[r2SCAN meta-GGA] ZnS in F-43m, #216, P_S at the S core of the 30° Shockley partial dislocation, Burgers vector 1/6⟨112⟩, line along ⟨110⟩, glide plane (111), core structure: glide set, unreconstructed, one defect per 15.2 Å of line (remark: not checked against measurements): charge transition level ε(0/-1) in the bulk, relative to the VBM = 0.46 eV
[HSE06 on r2SCAN geometries] BAs in F-43m, #216, substitutional In on the B site at the As-core 90° Shockley partial, Burgers vector 1/6⟨112⟩, line along ⟨110⟩, glide plane (111), core structure: glide set, with the double-period reconstruction, one defect per 13.5 Å of line (remark: not checked against measurements; includes the potential of a charged line, which depends on the cell): charge transition level ε(0/-2) at the dislocation core, relative to the bulk VBM = 0.81 eV